KAgTe (P4/nmm, No. 129)
functional: BEEF-vdW
mh* (harmonic average over directions): 0.375 mₑ

LiC2S2 (C2/m, No. 12)
functional: vdW-DF3-opt1
mh* (harmonic average over directions): 0.714 mₑ

YGaAl2N4 (P-42m)
functional: DFT-PBEsol
mh* (harmonic average over directions): 1.614 mₑ
Hill shear modulus: 58.74 GPa
E_VRH: 157.6 GPa
elastic modulus C11: 215.8 GPa
elastic modulus C12: 137.1 GPa

CaPb2Cl6 (C2/m, No. 12)
functional: r²SCAN+rVV10
mh* (harmonic average over directions): 2.149 mₑ
highest zone-center phonon frequency of the computed cell: 252.8 cm⁻¹

Ge2Bi2Te3Se3 (Cm, No. 8)
functional: SCAN+rVV10
remark: doubtful: the gap is so narrow that the bands may be inverted
mh* (harmonic average over directions): 0.283 mₑ

half-Heusler TaPtGa
functional: WC
remark: doubtful
mh* (harmonic average over directions): 0.249 mₑ

Zn2Al3InO8 (R-3m, No. 166)
functional: DFT-PBEsol
mh* (harmonic average over directions): 1.767 mₑ
Hill shear modulus: 90.69 GPa
E_VRH: 233.1 GPa
highest zone-center phonon frequency of the computed cell: 689.8 cm⁻¹
ZnAl2O4–ZnIn2O4 mixing energy (Fd-3m endmembers as reference): 47.08 meV atom⁻¹
Poisson's ratio from the Hill-averaged bulk and shear moduli: 0.285

MgZnSe2 (I-42d, No. 122)
functional: DFT (LDA)
mh* (harmonic average over directions): 0.342 mₑ
relative energy vs. the P-4m2 polymorph: -5.77 meV atom⁻¹

Cd5ZnTe3SSe2 (Cm, No. 8)
functional: DFT-r2SCAN
mh* (harmonic average over directions): 0.283 mₑ
Cd5ZnS4Se2–Cd5ZnTe4Se2 mixing energy (Cm endmembers as reference): 9.583 meV atom⁻¹

Rb2Mg2PSb (P4mm, No. 99)
functional: MGGAC
mh* (harmonic average over directions): 0.654 mₑ

YMoN3 (Ama2, No. 40)
functional: rev-vdW-DF2
mh* (harmonic average over directions): 0.817 mₑ

Na3BiS4 (I-43m, No. 217)
functional: MGGAC
mh* (harmonic average over directions): 1.080 mₑ

MgCu2SiS2Se2 (C2, No. 5)
functional: DFT-PBEsol
mh* (harmonic average over directions): 0.466 mₑ
Hill shear modulus: 26.90 GPa
E_VRH: 72.14 GPa
Poisson's ratio from the Hill-averaged bulk and shear moduli: 0.341
longitudinal wave speed cL in a polycrystal: 5.151 km s⁻¹
transverse acoustic velocity vT in polycrystalline form: 2.530 km s⁻¹

LiTiPtTl (F-43m, No. 216)
functional: DFT-r2SCAN
mh* (harmonic average over directions): 0.843 mₑ

Bi2In2S5O (P1, No. 1)
functional: DFT-PBEsol
mh* (harmonic average over directions): 0.681 mₑ
Hill shear modulus: 18.88 GPa
E_VRH: 51.28 GPa
highest zone-center phonon frequency of the computed cell: 463.4 cm⁻¹
BiInO3–BiInS3 mixing energy (R-3 endmembers as reference): 34.00 meV atom⁻¹
Poisson's ratio from the Hill-averaged bulk and shear moduli: 0.358

Hf2SnTiO8 (Cmm2, No. 35)
functional: MVS
mh* (harmonic average over directions): 1.844 mₑ

K2MgSnS4 (I-42m, No. 121)
functional: r²SCAN+D3(BJ)-ATM
mh* (harmonic average over directions): 1.040 mₑ

MgTiTeO6 (P312, No. 149)
functional: mBEEF
remark: doubtful
mh* (harmonic average over directions): 2.812 mₑ

Hg2Zn2S3Se (P3m1)
functional: DFT-r2SCAN
remark: doubtful: the gap is so narrow that the bands may be inverted
mh* (harmonic average over directions): 0.151 mₑ

BaSrAsSbO6 (Cm, No. 8)
functional: DFT-HSE06
remark: doubtful
mh* (harmonic average over directions): 0.790 mₑ

CdAl4As4Te (R3m, No. 160)
functional: DFT-PBEsol
mh* (harmonic average over directions): 0.318 mₑ
Hill shear modulus: 31.13 GPa
E_VRH: 80.44 GPa
elastic modulus C11: 111.7 GPa
elastic modulus C12: 41.05 GPa

CuAlBr4 (I-4, No. 82)
functional: DFT-PBEsol
remark: doubtful
mh* (harmonic average over directions): 3.253 mₑ

Sr2SnO2Se2 (C2/m, No. 12)
functional: DFT-r2SCAN
mh* (harmonic average over directions): 0.907 mₑ
highest zone-center phonon frequency of the computed cell: 581.6 cm⁻¹

CsAuTeSe2 (C2/c)
functional: r²SCAN+D3(BJ)-ATM
mh* (harmonic average over directions): 0.584 mₑ